Calculated properties

1. Mo2VSe2Te4 (No. 156), neutral Se vacancy (site 2 of 2), 36-site supercell, all Δμ = 0 relative to the elemental phases: DFT (LDA) (remark: doubtful: it includes the strain energy of another functional's geometry) energy of formation 1.76 eV
2. Li4CaBi2 (No. 12): DFT-PBEsol median energy of optical transitions 2.876 eV
3. C15 PuPt2, W on the Pu site, 1/8 substitution: DFT (LDA) density of states N(E) averaged over approximately E_F ± 0.4 eV 2.131 states/eV per atom, spin polarisation of the electronic states near the Fermi level 72.24 %, net μ_spin per cell 35.31 Bohr magnetons, maximum atom-resolved spin moment 4.878 Bohr magnetons
4. Ga6NPAs4 (No. 8), neutral As vacancy (site 2 of 4), supercell size: 36 atoms: DFT-PBEsol calculated occupied-unoccupied gap 0.000 eV